Computed values

Q: What does PBE+D3(BJ) give for ordered InSe0.75S0.25 in R3m (remark: doubtful: the cell and its end members may not have kept one structure)?
A: The ΔH_mix relative to InSe (R3m) and InS (R3m) is 4.374 meV/atom.